Relaxed structures from a DFT study of MoCl5 adsorbed on fluorinated bixbyite In2O3(111), with 3.4 bridging F per nm²

They can include metastable forms and reference structures, such as a clean host or a free molecule. Learned potentials proposed many of the starting structures, and made any amorphous part.

A slab (Cl5F12In48MoO66, net moment 1 μB), relaxed in r2SCAN+rVV10 with the first 43 atoms held:
132
Lattice="14.3236 0 0 -7.1618 12.4046 0 0 0 30" pbc="T T F"
F 4.151 0.143 5.001
F 12.12 3.526 5
F 5.206 8.733 5
F -0.077 6.39 5.285
F 1.662 9.144 5.285
F -1.592 9.274 5.285
O 3.451 6.006 5.653
O -3.689 6.41 5.653
O 0.231 12.391 5.653
O 8.844 3.03 5.839
O 5.36 3.228 5.839
O 7.274 6.145 5.839
O 10.521 0.148 5.889
O 2.026 3.216 5.889
O 8.93 9.039 5.889
In -1.907 5.341 6.19
In 3.485 8.084 6.189
In -1.586 11.382 6.19
In 3.672 1.929 6.34
In 7.034 1.99 6.258
In 10.812 2.217 6.339
In 9.079 5.097 6.258
In 5.365 5.315 6.258
In 6.994 8.256 6.339
In -0.003 8.269 6.433
In 1.715 5.209 6.535
In -3.512 8.311 6.535
In 1.789 11.287 6.535
In 0.351 2.24 6.654
In -5.401 10.977 6.654
In 5.042 11.591 6.654
O 1.878 0.639 6.799
O 12.827 1.309 6.797
O 6.772 10.455 6.797
O -0.246 4.362 7.107
O 3.502 10.012 7.106
O -3.265 10.432 7.107
O 5.278 0.785 7.202
O 11.001 4.179 7.202
O 5.2 7.438 7.201
O -1.668 7.31 7.318
O 1.661 7.307 7.317
O -0.001 10.191 7.318
O 7.313 2.273 8.349
O 5.477 4.953 8.346
O 8.724 5.199 8.367
O 10.531 1.86 8.537
O 3.484 2.348 8.528
O 7.459 8.206 8.546
O 1.94 4.866 8.698
O -3.913 8.278 8.72
O 1.971 11.639 8.69
O 0.285 2.02 8.823
O -5.558 11.137 8.817
O 5.253 11.651 8.822
In 2.063 0.872 9.137
In 12.527 1.354 9.14
In 6.882 10.185 9.131
In 5.418 1.309 9.219
In 10.474 4.056 9.225
In 5.571 7.056 9.206
In 0 4.13 9.297
In -3.574 10.339 9.288
In 3.572 10.328 9.291
In 8.744 1.189 9.447
In -2.027 7.401 9.446
In 7.159 4.138 9.451
In 3.832 4.216 9.486
In 1.787 6.919 9.454
In 8.9 6.984 9.525
In 0.271 10.475 9.456
O -0.283 6.231 9.784
O 1.892 9.026 9.777
O -1.608 9.529 9.778
O -1.945 3.4 9.917
O 5.187 9.039 9.912
O -3.258 12.378 9.916
O 6.872 0.025 10.093
O 3.756 6.424 10.101
O 10.851 5.965 10.152
O 5.563 3.061 10.416
O 7.019 6.076 10.434
O 8.899 3.353 10.498
O 12.655 0.944 11.265
O 1.649 0.962 11.258
O 7.177 10.495 11.253
O 9.16 0.73 11.415
O 0.228 3.893 11.485
O 3.27 4.078 11.471
O -3.904 10.207 11.453
O 3.629 10.65 11.481
O 9.01 7.409 11.598
O 1.499 6.992 11.794
O -1.737 7.641 11.795
O 0.364 10.182 11.814
In -0.272 5.973 11.985
In 2.115 9.093 11.967
In -1.795 9.685 11.976
In 0.005 0.005 12.126
In -1.721 3.054 12.077
In 5.346 9.451 12.071
In -3.676 12.35 12.075
In 3.44 6.054 12.295
In -3.489 6.532 12.287
In 0.146 12.314 12.288
In 10.889 0.128 12.434
In 1.866 2.905 12.44
In 8.756 9.34 12.423
In 8.942 2.622 12.504
In 7.055 6.462 12.532
In 5.211 3.149 12.554
O 6.991 1.968 12.682
O -2.004 5.076 12.727
O 5.381 5.284 12.712
O 3.803 8.137 12.717
O -1.815 11.591 12.743
O 3.608 1.816 12.985
O 10.929 2.186 12.994
O 6.915 8.462 13.036
F 0.031 1.869 13.303
F -5.545 11.416 13.293
F 5.516 11.486 13.3
Cl 9.001 5.016 13.442
F -3.892 8.336 13.537
F 1.971 4.802 13.564
F 1.987 11.858 13.596
Cl 5.468 3.31 15.182
Cl 8.609 2.329 15.451
Cl 6.746 6.332 15.523
Mo 7.456 4.215 16.311
Cl 9.512 5.164 16.782
O 6.896 3.926 17.828
